Computed values

Formula, Space group, Case, Theory, Remark, Enthalpy of solution at saturation [eV], Solute relaxation volume [Å³ per solute atom]
Zr4CuP, P4/mcc, dilute Sc solute, r2SCAN, it replaces Zr, 0.41, 0.5